{"formula": "BaCu2Se2", "sg": "I4/mmm, tetragonal", "xc": "PET-OMAD-S (machine-learned potential)", "formation energy [eV per atom]": -0.88}
{"formula": "Sr4PbTe5", "sg": "I4/mmm", "xc": "GW (G₀W₀@HSE06)", "calculated Eg^dir [eV]": 2.131}
{"formula": "FrAgHgS2", "sg": "I-4m2", "xc": "r2SCAN", "mass density [g/cc]": 7.148, "avg. NN distance rNN [Å]": 2.881, "cell length a [Å]": 4.351, "lattice parameter c [Å]": 14.62, "⟨dNN⟩ (Ag site, 4-fold coordination) [Å]": 2.669}
{"formula": "LiHg2BSe4", "sg": "I-4, tetragonal", "case": "(001)-plane biaxial strain: +3%, cell clamped out of plane", "xc": "HSE06", "calculated band gap [eV]": 1.30}
{"formula": "YNi4Al", "sg": "Cmmm, orthorhombic", "xc": "MACE-MPA-0 (machine-learned potential)", "formation energy [eV per atom]": -0.51}
{"formula": "Sr2Ca2Mg2Sb2AsP", "sg": "Cm, monoclinic", "xc": "PBEsol", "bulk modulus B0 [GPa]": 40}
{"formula": "Ca2TiPbO6", "sg": "Fm-3m, cubic", "xc": "LDA", "mean electronic dielectric constant ε∞": 5.506, "direction-averaged n(0)": 2.346, "signed birefringence (nε − nω)": 0.000}
{"formula": "half-Heusler TiCoAs", "case": "pressure: 16 GPa", "xc": "r2SCAN", "remark": "without LO-TO splitting", "highest phonon wavenumber at q = 0 (without LO–TO splitting) [cm^-1]": 333}
{"formula": "TiSeTe", "sg": "P6_3mc, hexagonal", "xc": "r²SCAN+D3(BJ)", "mean atomic volume [Å3/atom]": 25.1}
{"formula": "CaLaPd2As2", "sg": "P-3m1, trigonal", "case": "+2.4% uniaxial strain parallel to [11-20]", "xc": "HSE12s+SOC", "calculated band gap [eV]": 0.00}
{"formula": "Pb5SSeTe3", "sg": "R3m, rhombohedral", "xc": "r2SCAN", "remark": "doubtful", "mh* (harmonic average over directions) [m₀]": 0.138}
{"formula": "Sr3As2", "sg": "P-3m1, trigonal", "xc": "PBEsol", "conduction-band effective mass [m₀]": 0.42}